Calculated properties

- O-terminated TiN(111) (1 ML of O on the sites of the next N layer, with H on one third of the O atoms), surface Ti atom (bonded to 3 O, and to O of the adsorbate; 0.6 Å above the adsorbate-free surface's top heavy atom) beside adsorbed atomic O, adsorption density 1.08 nm⁻²: r2SCAN on r2SCAN+rVV10 geometries (remark: an idealized termination; a bond of the surface opens) Bader effective charge of titanium in the ground state 2.22 e, net Bader charge of the core-ionized titanium atom, core-hole charge included 1.88 e